| formula | symmetry | system | functional | remark | calculated smallest direct gap [eV] |
|---|---|---|---|---|---|
| WSTe | No. 160 | 2D form, N = 2 layers | PBE | doubtful: the gap is so narrow that the bands may be crossed or inverted | 0.439 |
| Nb2SeS3Br4 | No. 8 | - | rVV10 | - | 1.168 |